formula	symmetry	system	functional	remark	surface energy per unit area [J m⁻²]
Bi2Br5Cl	Pm	(011) surface	r2SCAN+rVV10	-	0.19
(100) Al1 La1 O6 Sr1 Ti1 surface	F-43m	-	DFT-r2SCAN	may be polar	1.57
(211) garnet-type La3Sc2Ga3O12 surface	-	-	DFT-r2SCAN	may be polar	1.57
ZrTeO4	C2/c	(031) surface	DFT-r2SCAN	perhaps lowered by a distortion	0.26
W2Re6B	P-3m1	(01-12) surface	DFT-r2SCAN	-	2.56
Cu3Si2	R-3m	(01-15) surface	DFT-r2SCAN	-	0.85
(01-15) La2 S2 Si2 Sr1 surface	R-3m	-	DFT-PBEsol	-	0.93
(401) As1 Bi4 O4 Te1 surface	Cmmm	-	DFT-r2SCAN	perhaps lowered by a distortion	0.31
(111) As1 P1 Pd1 surface	Cc	-	DFT-r2SCAN	may be polar	1.15
CdInGaSnN4	Pc	(230) surface	r2SCAN+rVV10	-	1.70
(310) Mg1 Os1 Sn1 Zr1 surface	F-43m	-	DFT-r2SCAN	-	1.47
BeGeAs2	I-42d	(110) surface	DFT-r2SCAN	-	0.92
(2-1-13) Hf2 Te3 surface	R-3	-	r2SCAN+rVV10	-	0.78
MgCdS2	R3m	(10-11) surface	r2SCAN+rVV10	may be polar	0.67
(210) Cu1 Rh1 Si1 surface	Pnma	-	DFT-r2SCAN	-	1.55
(01-18) Cu1 Lu1 Te4 Zn2 surface	R3m	-	r2SCAN+rVV10	-	0.43
GdAlNb2O6	C2/m	(001) surface	DFT-r2SCAN	-	1.65
Li2MgCrRe2B6P12	P31m	(0001) surface, no spin	DFT-r2SCAN	-	0.97
(210) Na1 Sb1 Te2 surface	Fd-3m	-	r2SCAN+rVV10	-	0.36
(11-21) Cu9 La2 Mn3 P7 surface	P-6	-	DFT-r2SCAN	-	1.10
(101) Al2 As10 Au3 Ga1 Li10 Zn4 surface	C2	-	DFT-r2SCAN	-	0.54
NiO2	Fd-3m	(210) surface, no spin	DFT-r2SCAN	-	1.84
LaBi2Te4I	R3m	(11-20) surface	r2SCAN+rVV10	-	0.56
(0001) In7 N1 Nb2 surface	R-3m	-	DFT-PBEsol	-	0.37